Q: What does r²SCAN give for the 193Ir Mössbauer spectrum of TiIrSn [Pnma]?
A: The isomer shift against Ir metal (Ir) is -0.07 mm/s.

Q: What does r2SCAN+rVV10 give for In₅CuTe₈ [P4̄2m, tetragonal]?
A: The energy above hull is 7 meV/atom, the cohesive energy is 3.07 eV/atom, the density is 5.76 g/cm³ and the formation energy with spin-orbit coupling is -0.391 eV/atom.

Q: What does HSE06 give for VHf₂Se₆ [C2/m, monoclinic]?
A: The theoretical band gap is 0.0 eV.

Q: What does r²SCAN give for TbNaS₂ [R3̄m, rhombohedral]?
A: The hole mass (in the ab plane) is 0.88 m_e and the hole mass (along c) is 2.1 m_e.

Q: What does r2SCAN+U give for PbCoHBP2O9 [P-1]?
A: The quadrupole coupling size (B) is 0.466 MHz and the highest NQR line (B) is 0.250 MHz.

Q: What does r²SCAN give for ThTl₂Br₄Cl₂ [C2/m, monoclinic]?
A: The r2SCAN gap without the coupling is 3.88 eV.

Q: What does r²SCAN give for Ca2MgWO6 [P21/c]?
A: The elastic constant (C46) is 0.6 GPa.

Q: What does r²SCAN give for Cs3ZnH5 [I4/mcm]?
A: The mean Bader basin volume (Cs) is 38.9 Å³, the mean Bader basin volume (Zn) is 17.3 Å³ and the mean Bader basin volume (H) is 14.7 Å³.

Q: What does r²SCAN give for CsB₂F₈ [C2/m, monoclinic]?
A: The distance to the valence top of the other spin is 0.02 eV.

Task: estimate the r2SCAN+rVV10 result for Pr₂H₂Br₃Cl [P3m1, trigonal].
Answer: volume 24 Å³/atom

Q: What does r²SCAN give for Ga₄Au₃RhCa₂ [P4̄m2, tetragonal]?
A: The absorption of a small sphere in water (400 to 700 nm) is 23 μm²/μm³ and the absorption of a small sphere in water (700 to 1350 nm) is 4.2 μm²/μm³.

Q: What does r2SCAN+rVV10 give for C₃₀H₂₄O₄P₂ [P1̄, triclinic]?
A: The mean Bader basin volume (C) is 11.4 Å³, the mean Bader basin volume (H) is 6.5 Å³, the mean Bader basin volume (P) is 4.2 Å³ and the mean Bader basin volume (O) is 17.2 Å³.